Calculated properties

According to DFT-r2SCAN, Co3Rh2Pt2 (#12) has an electric field gradient Vzz at Pt of 1.62 ×10²¹ V/m² and an electric field gradient asymmetry η at the platinum nucleus of 0.47.
At the DFT-r2SCAN level, ZrPd6Au (P4/mmm) shows an electric field gradient Vzz at Au of 1.62 ×10²¹ V/m² and an electric field gradient asymmetry η at the gold nucleus of 0.00.
At the r2SCAN+rVV10 level, Sr2IrP (Amm2) shows an electric field gradient Vzz at Ir of -52.8 ×10²¹ V/m², an electric field gradient asymmetry η at the iridium nucleus of 0.06, a magnitude of the Ir quadrupole coupling constant of 1041 MHz and a highest-frequency Ir NQR line of 521 MHz.
According to DFT-r2SCAN, LuOsB4 (#55) has an electric field gradient Vzz at Os of 6.36 ×10²¹ V/m² and an electric field gradient asymmetry η at the osmium nucleus of 0.63.
At the r2SCAN+rVV10 level, RbIrTe2 (R-3m) shows an electric field gradient Vzz at Ir of 10.2 ×10²¹ V/m² and an electric field gradient asymmetry η at the iridium nucleus of 0.00.
At the DFT-r2SCAN level, Sc6IrTe2 (#189) shows an electric field gradient Vzz at Ir of 29.6 ×10²¹ V/m², an electric field gradient asymmetry η at the iridium nucleus of 0.00, a magnitude of the Ir quadrupole coupling constant of 583 MHz and a highest-frequency Ir NQR line of 292 MHz.
At the DFT-r2SCAN level, AuIn2S (#166) shows an electric field gradient Vzz at Au of -17.2 ×10²¹ V/m², an electric field gradient asymmetry η at the gold nucleus of 0.00, a magnitude of the Au quadrupole coupling constant of 227 MHz and a highest-frequency Au NQR line of 113 MHz.
At the r2SCAN+rVV10 level, KHg(CN)2I (#63) shows an electric field gradient Vzz at Hg of -85.9 ×10²¹ V/m² and an electric field gradient asymmetry η at the mercury nucleus of 0.08.
At the DFT-r2SCAN level, Pt2Ge5 (#15) shows an electric field gradient Vzz at Pt of -5.88 ×10²¹ V/m² and an electric field gradient asymmetry η at the platinum nucleus of 0.84.
At the r2SCAN+rVV10 level, RbNa2Au3As2 (#166) shows an electric field gradient Vzz at Au of -37.6 ×10²¹ V/m², an electric field gradient asymmetry η at the gold nucleus of 0.12, a magnitude of the Au quadrupole coupling constant of 498 MHz and a highest-frequency Au NQR line of 249 MHz.
According to DFT-r2SCAN, Sc8AuGa2 (C2/m) has an electric field gradient Vzz at Au of -5.02 ×10²¹ V/m², an electric field gradient asymmetry η at the gold nucleus of 0.39, a magnitude of the Au quadrupole coupling constant of 66.3 MHz and a highest-frequency Au NQR line of 34.0 MHz.
At the r2SCAN+rVV10 level, Rb3AuTe2 (#167) shows an electric field gradient Vzz at Au of -50.7 ×10²¹ V/m² and an electric field gradient asymmetry η at the gold nucleus of 0.00.